DFT results

With r²SCANh, we obtain for BaAgO2Br (space group Cmcm, No. 63) a calculated minimum direct band gap of 2.65 eV, a calculated density of 5.14 g/cm^3 and a formation energy with respect to competing phases of 9 meV/atom.
With r²SCAN+rVV10, we obtain for NaCrAs (space group P4/nmm, No. 129) a formation energy of -0.43 eV/atom.
Calculations on TlI (space group Cmcm, No. 63) with G0W0 with the Wannier-Mott model (from r²SCAN) yield a lowest zero-momentum exciton energy E_X (G0W0/BSE) of 3.21 eV.
With r²SCAN+rVV10, we obtain for K2O2 (space group Cmce, No. 64) a formation energy of -1.23 eV/atom. Measurements on it find a formation enthalpy of -494.1 kJ/mol (298.15 K).
With DFT-r2SCAN, we obtain for TlFe(SO4)2 (space group R-3, No. 148) a net spin moment of 0.00 μB/atom.
Calculations on Ba3Ga2O5Cl2 (space group I4/mmm, No. 139) with DFT-r2SCAN yield a net spin moment of 0.00 μB/atom.
Calculations on CaB2O4 (space group Ama2, No. 40) with DFT-PBE yield a net spin moment of 0.00 μB/atom.
Calculations on LaCoGe (space group P4/nmm, No. 129) (no spin) with DFT-r2SCAN yield a calculated density of 7.25 g/cm^3, an E_coh of 4.72 eV/atom and a total DOS at the Fermi energy of 0.732 per eV per atom.
With r²SCAN+rVV10, we obtain for YInSe2 (space group R-3m, No. 166) a formation energy of -1.50 eV/atom.
With DFT-r2SCAN, we obtain for Rb2ReF6 (space group P-3m1) a modulus of rigidity of 15 GPa and a tensile modulus of 39 GPa.
With DFT-HSE06, we obtain for Rb2TlIn2 (space group I4/mmm) a calculated minimum direct band gap of 0.63 eV.
With r²SCAN+U, we obtain for Li4Mn3CrO8 (space group C2/m) (remark: the magnetic order is undecided) a net spin moment of 0.00 μB/atom.